Calculated properties

Calculations on CaCd₃Zn₂S₆ (P3m1) with DFT-PBEsol yield a ΔEf of -0.84 eV/atom.